Calculated properties

When tetragonal Cs$_3$CdBr$_5$ in No. 140 is calculated with r²SCAN, the ΔH$_f$ is -1.74 eV atom⁻¹.
When MnS·H2O in Pmmn is calculated with r2SCAN+rVV10, the ΔH$_f$ is -1.01 eV atom⁻¹.
We ran r²SCAN on orthorhombic Cu$_5$Ni$_2$O$_8$ in No. 71 and found that its ΔH$_f$ is -0.77 eV atom⁻¹.
When tetragonal RbNi$_3$O$_4$ in No. 123 is calculated with r2SCAN+rVV10, the cell volume per atom is 15.3 Å³ per atom.
We ran r²SCAN on trigonal CuIrS$_3$ in No. 156 and found that its ρ$_{calc}$ is 6.90 g/cm^3, its decomposition energy ΔE$_d$ (compound minus competing phases) is 61 meV/atom and its cohesive energy is 4.38 eV atom⁻¹.
When tetragonal LiMg$_2$AlSe$_4$ in No. 82 is calculated with HSEsol, the theoretical minimum direct band gap is 3.62 eV, the ρ$_{calc}$ is 3.42 g/cm^3 and the decomposition energy ΔE$_d$ (compound minus competing phases) is 23 meV/atom.
We ran HSE06 on orthorhombic NaAlTe$_2$ in No. 33 and found that its cell volume per atom is 34.7 Å³ per atom.
When orthorhombic LaHf$_4$TaO$_{12}$ in No. 44 is calculated with PBE, the ρ$_{calc}$ is 7.50 g/cm^3, the decomposition energy ΔE$_d$ (compound minus competing phases) is 62 meV/atom and the cohesive energy is 7.52 eV atom⁻¹.
When LiCoPdF6 in P42nm is calculated with r²SCAN, the ΔH$_f$ is -2.15 eV atom⁻¹.
We ran HSE06 on cubic K$_2$FeIO$_6$ in No. 225 and found that its site magnetic moment (max.) is 4.06 μB, its magnetisation μ$_{0M}$ is 0.00 T and its ferromagnetic stabilization energy relative to the lowest competing magnetic order is -54 meV per magnetic atom.
We ran HSE06 on rhombohedral CaPdF$_6$ in No. 148 and found that its theoretical minimum direct band gap is 4.52 eV.
When orthorhombic BaZnGa in No. 51 is calculated with r²SCAN, the ΔH$_f$ is -0.37 eV atom⁻¹.
When hexagonal CaEu$_2$H$_6$ in No. 189 is calculated with HSE06, the theoretical minimum direct band gap is 2.03 eV and the ρ$_{calc}$ is 4.95 g/cm^3.
When triclinic Mn$_2$FeCl$_7$ in No. 1 is calculated with r2SCAN+rVV10, the net spin moment is 0.50 Bohr magnetons per atom.
We ran PBE on tetragonal U$_7$N$_6$Te$_4$ in No. 139 and found that its cell volume per atom is 20.1 Å³ per atom.
We ran r²SCAN on KTlSe2 in R-3m and found that its net spin moment is 0.00 Bohr magnetons per atom.